Simulation summary

With harmonic transition-state theory on RPBE//rev-vdW-DF2, we obtain for MoOCl3* + Si* → MoOCl2* + SiCl* on Mo(110) (10.7 Si/nm² precoverage) (simulation cell of 1.12 nm² in the surface plane) (remark: the surface itself rearranges; an adsorbed state may be short-lived; may be too fast, as any rise to the separated fragments isn't counted) a log10 of the forward rate constant in site⁻¹ s⁻¹ at 200 °C and unit coverages of 12.6, a log10 of the forward rate constant in site⁻¹ s⁻¹ at 300 °C and unit coverages of 12.6 and a log10 of the forward rate constant in site⁻¹ s⁻¹ at 400 °C and unit coverages of 12.6.
Calculations on the dissociation of adsorbed (CH3)3CNH2 into adsorbed CH3C(CH2)(CH3)NH2 and H on Pt(111) with harmonic transition-state theory on RPBE//rev-vdW-DF2 yield a base-10 logarithm of the forward reaction rate constant in s⁻¹ at 200 °C of 1.6, a base-10 logarithm of the forward reaction rate constant in s⁻¹ at 300 °C of 3.5, a base-10 logarithm of the forward reaction rate constant in s⁻¹ at 400 °C of 4.8, a log10 of the backward rate constant in site⁻¹ s⁻¹ at 300 °C and unit coverages of 5.2 and a log10 of the reaction probability per gas-surface collision at 300 °C of -10.8.